Calculated properties

Calculations on trigonal InAl₂N₂Sb (space group P3m1) with r2SCAN (remark: doubtful: it includes the strain energy of another functional's geometry) yield an E_f of -0.3 eV atom⁻¹.
With r2SCAN, we obtain for hexagonal IrCo₁₁ (space group P6̄2m) an E_f of 0.0 eV atom⁻¹.
Calculations on Ba2MoWO8 (space group I-4) with WC (remark: doubtful: it includes the strain energy of another functional's geometry) yield an E_f of -2.6 eV atom⁻¹.
With PBEsol, we obtain for monoclinic Pb₂HgSe₂Te (space group Cm) an E_f of -0.3 eV atom⁻¹.
Calculations on orthorhombic Hf₂TaVGe₂ (space group Immm) with PBEsol yield an E_f of -0.7 eV atom⁻¹.
Calculations on monoclinic Ta₂Mo₄C₃ (space group C2/m) (C2/m order with 50% unlike pairs) with N12 (remark: doubtful: it includes the strain energy of another functional's geometry) yield an E_f of -0.4 eV atom⁻¹.
With r2SCAN+SOC, we obtain for tetragonal YGe₂ (space group I4₁/amd) an E_f of -0.6 eV atom⁻¹.
Calculations on HfTi4W5 (space group P4/mmm) with PBEsol yield an E_f of 0.1 eV atom⁻¹.
With PBEsol, we obtain for tetragonal In₂Rh (space group I4/mcm) an E_f of -0.4 eV atom⁻¹.
Calculations on tetragonal CeReIn₅ (space group P4/mmm) with r2SCAN yield an E_f of -0.2 eV atom⁻¹.
With HSE06, we obtain for tetragonal CsCaP (space group P4/nmm) an E_f of -0.9 eV atom⁻¹.
Calculations on monoclinic HfZr₂S₃Se₃ (space group Cm) with rev-vdW-DF2 yield an E_f of -1.5 eV atom⁻¹.
With rev-vdW-DF2, we obtain for monoclinic AgTlBr₂Cl₂ (space group Cm) an E_f of -0.7 eV atom⁻¹.
With PBEsol, we obtain for tetragonal Zr₈W (space group I4/mmm) an E_f of 0.1 eV atom⁻¹.
With PET-OMat-S (machine-learned potential), we obtain for CoPdSn2 (space group P-3m1) an E_f of -0.3 eV atom⁻¹.
Calculations on hexagonal niobium disulfide (NbS₂) (space group P6₃/mmc) with MACE-MPA-0 (machine-learned potential) (remark: doubtful: it includes the strain energy of another functional's geometry) yield an E_f of -1.0 eV atom⁻¹. When NbS2 (phase not stated) is measured, the formation enthalpy is -356 kJ/mol, or -1.23 eV/atom (298.15 K).
Calculations on AgAl3 (space group P63/mmc) with PET-MAD-S 1.6 (machine-learned potential) yield an E_f of 0.2 eV atom⁻¹.
With r2SCAN, we obtain for Au2Al2GeO6 (space group C2/m) (remark: doubtful: it includes the strain energy of another functional's geometry) an E_f of -2.0 eV atom⁻¹.
With BEEF-vdW, we obtain for tetragonal Cu₃AlTe₄ (space group I4̄2m) (remark: doubtful: it includes the strain energy of another functional's geometry) an E_f of -0.2 eV atom⁻¹.
Calculations on triclinic PdO₂F₅ (space group P1) with rev-vdW-DF2 yield an E_f of -0.8 eV atom⁻¹.
With SevenNet-l3i5 (machine-learned potential), we obtain for tetragonal NaLaSi₂O₆ (space group P4/mmm) an E_f of -2.6 eV atom⁻¹.
With r2SCAN-L, we obtain for orthorhombic Ti₃MoGa₂ (space group Cmmm) an E_f of -0.4 eV atom⁻¹.
Calculations on rhombohedral cesium hexachlorotantalate (CsTaCl₆) (space group R3̄) with PET-MAD-S 1.6 (machine-learned potential) yield an E_f of -1.8 eV atom⁻¹. As measured, CsTaCl6 (phase not stated) has a formation enthalpy of -1410 kJ/mol (single crystal, 298 K).
With HSE06, we obtain for W7Ni (space group Im-3m) an E_f of 0.2 eV atom⁻¹.